When SrLaCuSe3 (Pnma, orthorhombic) is calculated with r2SCAN, with faces that a learned potential relaxed and DFT didn't, the 5 nm particle formation energy from slabs optimized with a machine learning potential rather than DFT is -1.698 eV/atom.
When SrMgTaN3 (Cmcm, orthorhombic) is calculated with r2SCAN, with faces that a learned potential relaxed and DFT didn't, the 5 nm particle formation energy from slabs optimized with a machine learning potential rather than DFT is -1.179 eV/atom.
We ran r2SCAN, with faces that a learned potential relaxed and DFT didn't on KNb13O33 (P1, triclinic) and found that its 5 nm particle formation energy from slabs optimized with a machine learning potential rather than DFT is -2.751 eV/atom.
We ran r2SCAN+rVV10, with faces that a learned potential relaxed and DFT didn't on K2Zn3Bi3 (P63/mcm, hexagonal) (face: (0 0 1)) and found that its 5 nm particle formation energy from slabs optimized with a machine learning potential rather than DFT is -0.020 eV/atom.